Calculated properties

1. TiNbW2Al12 in Pmmm: PET-OMAD-S (machine-learned potential) lowest q = 0 optical phonon frequency ν<sub>opt</sub> (minus sign if imaginary) 106.9 cm-1
2. Ag<sub>2</sub>In<sub>2</sub>STe<sub>3</sub> in C2, no. 5, under an applied pressure of 3 GPa: hybrid DFT (HSE06) calculated E<sub>g</sub> (direct) 1.191 eV
3. Cu2CdGeSeS3 in P1: HLE16 calculated E<sub>g</sub> (direct) 1.232 eV
4. wolframite-type gallium tantalate, biaxial ε<sub>∥</sub> = +2%, (001) plane: DFT (r2SCAN) (remark: doubtful) hole effective mass (harmonic mean over directions) 1.638 m_0
5. intermetallic SrAg<sub>2</sub>Sn<sub>2</sub> in Pmmn, no. 59: DFT (r2SCAN) formation energy -0.36 eV atom⁻¹
6. hafnium sesquioxide (Hf<sub>2</sub>O<sub>3</sub>) in C2/m, no. 12: DFT-PBEsol atomic volume 12.6 A^3/atom
7. Y4SnBiS2 in P2/m: DFT-PBEsol calculated band gap E<sub>g</sub> 0.00 eV
8. Ba<sub>4</sub>SbTe<sub>2</sub>I in I4/mmm, no. 139: PET-MAD-S 1.6+D3(BJ) (machine-learned potential) (remark: without LO-TO splitting) highest Γ-point phonon frequency 132 cm-1
9. Cd<sub>2</sub>Al<sub>2</sub>SiGeO<sub>8</sub>F<sub>2</sub> in C2, no. 5, uniaxial strain ∥ [010]: -1.6%: hybrid DFT (HSE06) calculated band gap E<sub>g</sub> 4.49 eV
10. copper(I) perrhenate (CuReO<sub>4</sub>) in I4<sub>1</sub>cd, no. 110: MACE-MPA-0+D3(BJ) (machine-learned potential) atomic volume 15.2 A^3/atom
11. intermetallic Co<sub>2</sub>TiCu<sub>2</sub> in R-3m, no. 166: DFT-PBEsol formation energy 0.08 eV atom⁻¹
12. tin lead selenide (SnPbSe<sub>2</sub>) in P4/mmm, no. 123: DFT (LDA) (remark: doubtful: it includes the strain energy of another functional's geometry) formation energy -0.45 eV atom⁻¹
13. intermetallic PtAu<sub>2</sub>AgIn<sub>2</sub> in R3m, no. 160: BLYP N(E) within ~0.2 eV of E<sub>F</sub> 0.385 states/eV per atom
14. uranium copper silicide (UCu<sub>2</sub>Si<sub>2</sub>) in I4/mmm, no. 139: PET-OMat-S (machine-learned potential) G<sub>H</sub> 68.26 GPa, Hill-averaged Young's modulus 172.2 GPa, C11 190.3 GPa, C12 67.65 GPa, C13 95.28 GPa, C33 190.6 GPa
15. cobalt copper oxide (CoCuO<sub>4</sub>) in I4<sub>1</sub>md, no. 109: MACE-MPA-0 (machine-learned potential) atomic volume 9.5 A^3/atom
16. InGa5Te3Se3 in Cm, at 1.5 GPa: HSEsol calculated E<sub>g</sub> (direct) 1.446 eV
17. scandium lead tantalum oxide (ScPb<sub>2</sub>TaO<sub>6</sub>) in P4/mbm, no. 127, uniaxial strain ∥ [100]: -3%: SevenNet-0 (machine-learned potential) atomic volume 13.6 A^3/atom
18. lanthanum nickel palladium nitride (La<sub>4</sub>NiPdN<sub>4</sub>) in Cmmm, no. 65, (001)-plane biaxial strain: +3.6%, cell clamped out of plane: PET-OMat-S (machine-learned potential) strain energy 33.44 meV per atom, mean biaxial stress (tension positive) 7.859 GPa
19. In3Ga2N5 in I-4m2: DFT-PBEsol lowest q = 0 optical phonon frequency ν<sub>opt</sub> (minus sign if imaginary) 81.97 cm-1
20. Al<sub>4</sub>NPAs<sub>2</sub> in P-4m2, no. 115: N12-SX calculated band gap E<sub>g</sub> 1.40 eV
21. intermetallic HfGaIr<sub>2</sub> in Fm-3m, no. 225: DFT (r2SCAN) (remark: doubtful: the cell is unstable against strain in DFT) C11 54.09 GPa, C12 320.1 GPa, C44 73.70 GPa
22. MnFe8Ni3 in Pmmm, at 7.5 GPa: OFR2 magnetization M 2.19 μB/atom
23. gold germanide (Au<sub>3</sub>Ge) in Pmmn, no. 59: DFT-PBEsol R(589 nm) 67.27 %, k at 589 nm 4.468, k at 193 nm 1.868
24. Ba2LaTaO6 in R-3, +0.75% uniaxial strain along [1-100]: hybrid DFT (HSE06) calculated E<sub>g</sub> (direct) 5.204 eV, strain energy -0.478 meV per atom, tension-positive uniaxial stress 0.615 GPa
25. intermetallic FeCoMn<sub>4</sub> in P2<sub>1</sub>/m, no. 11: PET-OMat-S (machine-learned potential) (remark: doubtful: it relaxed to a cell whose proportions differ from the given one's by over 8%) atomic volume 11.1 A^3/atom
26. zinc platinum fluoride (ZnPtF<sub>6</sub>) in R-3, no. 148: DFT-PBEsol calculated band gap E<sub>g</sub> 2.13 eV
27. intermetallic Nb<sub>2</sub>Rh<sub>2</sub>In in I4/mmm, no. 139: DFT-PBEsol atomic volume 16.5 A^3/atom
28. potassium indium chloride (KInCl<sub>3</sub>) in R3, no. 146: DFT (r2SCAN) calculated E<sub>g</sub> (direct) 2.808 eV
29. intermetallic NiAgCu<sub>6</sub> in P2/m, no. 10, under an applied pressure of 7.5 GPa: r²SCAN+rVV10 N(E) within ~0.2 eV of E<sub>F</sub> 0.332 states/eV per atom
30. Mo<sub>2</sub>NbSe<sub>2</sub>Te<sub>4</sub> in P3m1, no. 156: SCAN+rVV10 (remark: doubtful: it includes the strain energy of another functional's geometry) formation energy -0.48 eV atom⁻¹
31. intermetallic Sr<sub>3</sub>Hg<sub>2</sub>Sn<sub>2</sub> in Immm, no. 71, in the Sr<sub>3</sub>Zn<sub>2</sub>Sn<sub>2</sub> lattice: DFT-PBEsol N(E) within ~0.2 eV of E<sub>F</sub> 0.495 states/eV per atom
32. potassium sodium aluminum germanide (KNaAl<sub>2</sub>Ge<sub>2</sub>) in P4mm, no. 99, under an applied pressure of 6 GPa: PET-OMAD-S (machine-learned potential) (remark: without LO-TO splitting) highest Γ-point phonon frequency 352 cm-1